an O vacancy near the interface of amorphous HfO2 on amorphous In3GaZn2O8, 0.5 Å into the amorphous In3GaZn2O8 from interface 2, total charge 0, reaction: the O vacancy + H2 → 2 H on its cations
functional: HISS
remark: one path at one site in one model; may include a change elsewhere in the stack; a lower spin state wasn't relaxed; not checked against measurements
back-reaction barrier, Eb,rev: 1.68 eV

α-cristobalite SiO2(101) with 4.9 single silanols per nm², etch step F2(g) → F (near the surface, with no covalent bond to it) + F (on the site's own Si), with none of the surface's bonds parted, where F isn't free, but shares its unpaired electron with O, 2.1 Å away (the first reaction of F2 near the Si-O back bond of (*O)3SiF), 1.63 nm² cell
functional: r2SCAN+rVV10
remark: this method missed its lab check on barriers; a lower path may exist; a spin crossing wasn't calculated; another bond may react more easily; its electronic state is in doubt
transition-state energy relative to the final state, ETS − EFS: 0.67 eV

SiO2/Si0.75Ge0.25(001) interface with the Si0.75Ge0.25 strained to Si, Si dangling bond (backed by two Si and one Ge, a centre of the Pb family) near the interface, 0.9 Å into the Si0.75Ge0.25 from interface 1, total charge 0, reaction: Si• + NH3 → Si-NH2 + H
functional: HISS
remark: one path at one site in one model; the bonds that change differ from those named; the released atom ends up bonded, not free; may include a change elsewhere in the stack; the products have a lower arrangement; not checked against measurements
back-reaction barrier, Eb,rev: 0.78 eV

otherwise clean silicon (001) surface with (2×1) terraces separated by rebonded SB steps, reaction H* + H* → H2(g) (recombinative desorption) at the two atoms of the upper terrace's last dimer (Ge-H and Ge-H), lateral cell area of 4.73 nm²
functional: r2SCAN+rVV10
remark: this method missed its lab check on barriers; a structure isn't fully relaxed; the steps were kept buckled, though a level form with spins is lower in some methods
reverse activation energy from the adsorbed products: 0.69 eV